DFT results

With HSE06, we obtain for PtSrSbO6 in P312 a calculated band gap of 0.64 eV. With r2SCAN, we obtain for ZrRb3F8 in I-42m a Curie temperature of 14 K, a spin wave stiffness of 103 meV Å² and an exchange stiffness of 0.19 pJ/m. With r2SCAN with HSE06 band edges, we obtain for vanadium on the Ta site in fergusonite lutetium orthotantalate in C2/c (in the growth regime where the defect forms most readily) (remark: further charges may be stable) a formation energy with Fermi level at valence band top (charge 0) of 0.44 eV. With HSE06+SOC, we obtain for GaHg2CuTe4 in I-42m a undoped conductivity over relaxation time (300 K) of 0.00053 ×10¹⁸ per Ω m s, a undoped conductivity over relaxation time (600 K) of 0.057 ×10¹⁸ per Ω m s and a undoped conductivity over relaxation time (900 K) of 0.33 ×10¹⁸ per Ω m s. Calculations on Rb2Pd2Hg in R-3m with r2SCAN+rVV10 yield a field gradient Vzz (Rb) of -2.90 ×10²¹ V/m², a field gradient's asymmetry (Rb) of 0.00, a quadrupole coupling size (Rb) of 9.36 MHz, a highest NQR line (Rb) of 4.68 MHz, a field gradient Vzz (Pd) of 6.79 ×10²¹ V/m² and a field gradient's asymmetry (Pd) of 0.00. With r2SCAN+rVV10 with HSE06 band edges, we obtain for a BiSe2(10-1) [C2/m]/Te(10-10) [P3_121] stack a valence offset (film less substrate) of -0.59 eV and a conduction offset (film less substrate) of -0.24 eV. Calculations on n-type carriers in shimazakiite-4O (dicalcium diborate) with r2SCAN+SOC yield a Seebeck coefficient at 600 K (doping 1e+18 per cm³) of -507 μV/K, a Seebeck coefficient at 600 K (doping 1e+19 per cm³) of -311 μV/K and a Seebeck coefficient at 600 K (doping 1e+20 per cm³) of -134 μV/K. With r2SCAN, we obtain for Na2Zn(SeO4)2·2H2O in P-1 (at a temperature of 300 K) a heat capacity weighted anharmonic linewidth percent of frequency of 4.4. Calculations on a Si-site vacancy (V_Si) in MgSrSi in Pnma with HSE06 (remark: further charges may be stable) yield a transition level above valence band (+2/+1) of 0.21 eV and a transition level below conduction band (+2/+1) of 0.15 eV. With r2SCAN with HSE06 band edges, we obtain for S on N's site in beta-TaON in P21/c (in the growth that favours it most) (remark: further charges may be stable) a formation energy with Fermi level at valence band top (charge +1) of 0.63 eV. Calculations on Pt3V in Pmmn with r2SCAN+SOC yield a magnetic anisotropy constant of 3.92 MJ/m³ and a magnetic anisotropy energy of 1.4 meV per magnetic atom. With HSE06+SOC, we obtain for hole carriers in ZnBaSi in P6_3/mmc a Seebeck coefficient at 900 K (doping 1e+18 per cm³) of 0 μV/K and a Seebeck coefficient at 900 K (doping 1e+20 per cm³) of 2 μV/K. With HSE06+SOC, we obtain for Hf5Ba6S16 in I4/mmm a undoped conductivity over relaxation time (600 K) of 2.7e-05 ×10¹⁸ per Ω m s. Calculations on Co9NbTa2 in R-3m with r2SCAN+SOC yield an orbital moments (spins along c, Ta) of -0.015 μB, an orbital moments (spins along a, Ta) of -0.012 μB and an orbital moments (spins along a, Nb) of -0.002 μB. With r2SCAN+rVV10, we obtain for a neutral Y vacancy in Y2C electride in R-3m (Y-rich) a unrelaxed formation energy of 4.70 eV and a change of net moment of 0.8 μB. Calculations on Pt4Pd3Ru in I4/mmm with r2SCAN yield a field gradient Vzz (Ru) of 0.93 ×10²¹ V/m², a field gradient's asymmetry (Ru) of 0.69, a quadrupole coupling size (Ru) of 10.4 MHz, a highest NQR line (Ru) of 2.89 MHz, a field gradient Vzz (Pt) of -2.51 ×10²¹ V/m² and a field gradient's asymmetry (Pt) of 0.85. With r2SCAN, we obtain for the 193Ir Mössbauer parameters of CuIrY2C in P4/mmm a quadrupole splitting (Ir) of -10.28 mm/s, a field gradient Vzz (Ir) of -66.7 ×10²¹ V/m² and a field gradient's asymmetry (Ir) of 0.00. With r2SCAN with HSE06 band edges, we obtain for B at an interstitial site (B_i) in IGZO in R3m (in the growth regime where the defect forms most readily) (remark: further charges may be stable) a formation energy with Fermi level in mid gap of -0.77 eV. Calculations on La on the Ba site (La_Ba) in barium hydride nitride in R-3m (in the growth regime where the defect forms most readily) with r2SCAN with HSE06 band edges (remark: further charges may be stable) yield a formation energy with Fermi level at valence band top (charge +1) of -1.48 eV and a formation energy with Fermi level at valence band top (charge 0) of 0.50 eV. Calculations on HfSr2O4 in P4_2/ncm with r2SCAN yield a hole Frohlich coupling of 7.66. Calculations on PtSi in R-3m with r2SCAN yield a field gradient Vzz (Pt) of -2.26 ×10²¹ V/m² and a field gradient's asymmetry (Pt) of 0.15. With r2SCAN+rVV10 with HSE06 band edges, we obtain for a PbSe(100) [Fm-3m]/MgF2(100) [P4_2/mnm] stack (remark: this method missed its lab check) a conduction offset (film less substrate) of -2.71 eV. With r2SCAN+U with HSE06's shift, we obtain for amorphous silicon lanthanum oxide (Si0.61La0.39O1.805) (remark: a learned potential made the glass) a calculated Tauc gap of 6.249 eV and a refractive index at 633 nm of 1.748. Calculations on α-copper(II) diphosphate (at a temperature of 300 K) with r2SCAN yield a lattice thermal conductivity of 3.8 W/(m K), an isotopically pure lattice thermal conductivity of 3.8 W/(m K), a lattice thermal conductivity in 100 nm grains of 3.1 W/(m K), a lattice thermal diffusivity of 1.5 mm²/s and a heat capacity weighted anharmonic linewidth percent of frequency of 2.4. Calculations on Cl on the O site (Cl_O) in lanthanum orthoniobate in I4_1/a with r2SCAN with HSE06 band edges (remark: further charges may be stable) yield a transition level below conduction band (+1/0) of 1.51 eV. Calculations on an As-site vacancy (V_As) in CaAs2O6 in P-31m with r2SCAN with HSE06 band edges yield a unpaired electrons (charge +1) of 2. Calculations on I4mm Pb2ZrTiO6(100) [perovskite (110)] on I-42d CuGaSe2(110) with r2SCAN+rVV10 yield a work of separation of 0.57 J/m². With r2SCAN, we obtain for MnAuZn2 in I4/mmm a field gradient Vzz (Au) of 8.55 ×10²¹ V/m² and a field gradient's asymmetry (Au) of 0.00. Calculations on SrIrIn2 in Cmcm with r2SCAN yield a field gradient Vzz (Ir) of 13.8 ×10²¹ V/m² and a field gradient's asymmetry (Ir) of 0.38. With r2SCAN, we obtain for Ca8P2N3 in C2/m a nearest neighbours (Ca–N) of 2.39 Å and a nearest neighbours (Ca–P) of 2.86 Å. With r2SCAN+rVV10, we obtain for C2/m CuNbO3(021) on Pn-3m SiC2N4(111) a work of separation of 0.82 J/m². With r2SCAN+rVV10, we obtain for Ba5PdP in P21/m a magnetic moment of 0.00 μB/atom.